{"compound": "Sr3Cu2AgZn3", "space_group": "P-62c, hexagonal", "method": "HSE06", "remark": "doubtful: it includes the strain energy of another functional's geometry", "enthalpy of formation [eV per atom]": -0.10}
{"compound": "Sr3Cd2P4", "space_group": "C2/m", "method": "r2SCAN-L", "remark": "doubtful: it includes the strain energy of another functional's geometry", "enthalpy of formation [eV per atom]": -0.90}
{"compound": "AgCu4", "space_group": "P4/nmm", "method": "r2SCAN", "remark": "doubtful: it relaxed to a cell whose proportions differ from the given one's by over 8%", "enthalpy of formation [eV per atom]": 0.05}
{"compound": "Hf2TaC2N", "space_group": "P3m1, trigonal", "method": "r2SCAN+SOC", "remark": "doubtful: it includes the strain energy of another functional's geometry", "enthalpy of formation [eV per atom]": -1.23}
{"compound": "SrAg2GeS4", "space_group": "Pmn21, orthorhombic", "method": "SevenNet-l3i5 (machine-learned potential)", "enthalpy of formation [eV per atom]": -0.72}
{"compound": "MgSc2Si2", "space_group": "P4/mbm, tetragonal", "method": "LAK", "enthalpy of formation [eV per atom]": -0.65}
{"compound": "CaMgSn2O6", "space_group": "R3, rhombohedral", "method": "HSE06", "enthalpy of formation [eV per atom]": -2.24}
{"compound": "CrTi2ZrN4", "space_group": "R3m", "method": "BLYP", "remark": "doubtful: it includes the strain energy of another functional's geometry", "enthalpy of formation [eV per atom]": -1.52}
{"compound": "Nb4ZnSi", "space_group": "P4/mcc, tetragonal", "method": "PBEsol", "enthalpy of formation [eV per atom]": -0.33}
{"compound": "TiMo3", "space_group": "P21/m, monoclinic", "method": "PET-MAD-S 1.6 (machine-learned potential)", "enthalpy of formation [eV per atom]": -0.16}
{"compound": "Ga8AlInAs2P8", "space_group": "C2", "method": "PBEsol", "enthalpy of formation [eV per atom]": -0.38}
{"compound": "BiGaO3", "space_group": "P21/c, monoclinic", "method": "PBEsol", "enthalpy of formation [eV per atom]": -1.56}
{"compound": "Sn2Ge5C", "space_group": "Pm, monoclinic", "method": "N12", "enthalpy of formation [eV per atom]": 0.36}
{"compound": "MgPd3P", "space_group": "P21/m, monoclinic", "method": "PET-MAD-S 1.6 (machine-learned potential)", "enthalpy of formation [eV per atom]": -0.60}
{"compound": "Hg8N4ICl3", "space_group": "P-3m1, trigonal", "method": "r2SCAN", "enthalpy of formation [eV per atom]": 0.08}
{"compound": "In4Al2P3As3", "space_group": "R3", "method": "r2SCAN", "enthalpy of formation [eV per atom]": -0.45}
{"compound": "Cd3ZnHg2O6", "space_group": "C2/m, monoclinic", "method": "TM", "remark": "doubtful: it includes the strain energy of another functional's geometry", "enthalpy of formation [eV per atom]": -0.88}
{"compound": "FeN2", "space_group": "Pnnm, orthorhombic", "method": "r2SCAN", "remark": "doubtful: it relaxed to a cell whose proportions differ from the given one's by over 8%", "enthalpy of formation [eV per atom]": 0.15}
{"compound": "NbSn", "space_group": "Cmcm, orthorhombic", "method": "MS-B86bl", "remark": "doubtful: it includes the strain energy of another functional's geometry", "enthalpy of formation [eV per atom]": -0.15}
{"compound": "ordered Ge0.375Sn0.125Si0.5", "space_group": "Cm, monoclinic", "method": "PBEsol", "enthalpy of formation [eV per atom]": 0.04}
{"compound": "TiMnPtAl", "space_group": "F-43m, cubic", "method": "HSE06", "remark": "doubtful: it includes the strain energy of another functional's geometry", "enthalpy of formation [eV per atom]": -0.58}
{"compound": "BaEu3H4Cl4", "space_group": "I4mm, tetragonal", "method": "r2SCAN", "enthalpy of formation [eV per atom]": -1.79}
{"compound": "Cd2Zn4STe5", "space_group": "Cm", "method": "HSE06", "enthalpy of formation [eV per atom]": -0.62}
{"compound": "Ba2CdAsBi", "space_group": "Cmc21, orthorhombic", "method": "r2SCAN", "enthalpy of formation [eV per atom]": -1.06}